Simulation summary

Crystal  Symmetry  Theory  Result
C2H4N8O2Zn  C2/c  r2SCAN+rVV10  elastic constant (C44) 9.2 GPa; elastic constant (C55) 31.7 GPa; elastic constant (C66) 17.8 GPa; elastic constant (C15) 21.9 GPa; elastic constant (C25) 10.5 GPa; elastic constant (C35) 27.7 GPa
Cr3NiB2  Fmm2  DFT-r2SCAN  largest spin moment within a sphere 1.65 μB
chromium(III) nitride  P63/mmc  r2SCAN + spin-orbit coupling  magnetic anisotropy constant -0.78 MJ/m³; magnetic anisotropy energy -0.086 meV per magnetic atom
Pd2PtZn  P4/mmm  DFT-r2SCAN  mean interband ε2 from 800 to 2500 nm 40